compound  case  functional  remark  frequency of the soft mode polarized along a [1/cm]  soft phonon frequency for polarization along b [1/cm]  soft-mode frequency along the c axis [1/cm]  a-axis soft-mode contribution normalized to the a-axis ionic dielectric constant  Δε_soft/ε_ion along b  soft-mode fraction of the ionic dielectric tensor component ε_ion,cc
anatase TiO2 with 1 B for Ti and 1 F for O in 16 formula units  lowest arrangement found, stress-free, space group P1, the ideal anatase cell's axes a ≤ b  PBEsol  the same calculation in r2SCAN+rVV10 missed its lab check; the cell is polar, so this may be a frozen ferroelectric's response  251  240  304  0.18  0.16  0.11
BaTiO3 (perovskite, 8 f.u. cell, 6 La in place of Ba, 6 Al in place of Ti)  one quasi-random cell, stress-free, space group Ama2, pseudocubic axes a ≤ b ≤ c  PBEsol  the same calculation in r2SCAN+rVV10 missed its lab check  159  165  165  0.48  0.24  0.24